| Crystal | Symmetry | Functional | Computed bandgap [eV] |
|---|---|---|---|
| K2UO4 | I4/mmm | DSH | 6.20 |
| cubic CoCuSb (cobalt copper antimonide) | F$\bar{4}$3m, cubic | GGA-PBEsol | 0.00 |